Compound	Symmetry	Functional	Result
LiBiGeS4	P4/nnc, #126	r2SCAN+rVV10	mass density 4.39 g cm⁻³; decomposition energy (negative if stable) 54 meV per atom; cohesion energy 3.57 eV atom⁻¹
SrCaMgAl3Si3P	Pm, #6	r2SCAN	bulk elastic modulus 63 GPa